Calculated properties

r2SCAN+rVV10 gives P42/nmc-phase Hf0.5Zr0.5O2 whose cation sites are 3.12% Mg and whose O sites are 1.56% vacant, the vacancies compensating the dopant (zero stress, one Zr16Hf15MgO63 special quasirandom structure (SQS)) a Bader charge of Mg (average) of 1.77 e, a Bader charge of Hf (average) of 2.73 e, a Bader charge of Zr (average) of 2.70 e and a Bader charge of O (average) of -1.36 e.